Calculated properties

monoclinic Cs3RbSn4Bi4 in Cm by PET-OMat-S+D3(BJ) (machine-learned potential) → shear modulus (Hill average) 8.86 GPa, Young's modulus (Hill average) 23.28 GPa, highest zone-centre vibration of the computed cell 143.1 cm⁻¹, energy of mixing from CsSnBi and RbSnBi in the P63mc structure 0.413 meV/atom, Poisson's ratio (Hill average) 0.314, longitudinal speed of sound in a polycrystal 2.364 km/s
trigonal BaRuV2O8 in P-3m1, (10-10) surface, 9.5 Å thick film by DFT-r2SCAN → mean distance to the nearest neighbour 1.775 Å, distance between the film's outermost nuclei 7.685 Å, shortest distance between two atoms 1.626 Å
tetragonal TaWMoSi6 in I4mm by MS-B86bl → density of states within about 0.2 eV of the Fermi level 0.192 states/eV per atom
orthorhombic VMo2 in Cmcm by PET-MAD-S 1.6 (machine-learned potential) → bulk modulus 186 GPa
monoclinic Hf2Zr2VSe10 in C2/m, 2D form, 1 monolayer by optB88-vdW (remark: doubtful: it includes the strain energy of another functional's geometry) → formation energy -1.18 eV/atom
tetragonal Mg3Ge2 in P43212, (101) surface, 9.9 Å thick film by DFT-r2SCAN → density of states within about 0.2 eV of the Fermi level 0.215 states/eV per atom
monoclinic Hf2ZrSnS8 in C2/m, 2D form, 1 monolayer by PET-MAD-S 1.6+D3(BJ) (machine-learned potential) → cleavage energy 0.32 J/m2
rhombohedral Rb3WO3F3 in R3, arsenic-for-oxygen substitution (AsO), sublattice concentration 1/9 by DFT-PBEsol → substitution energy 5.68 eV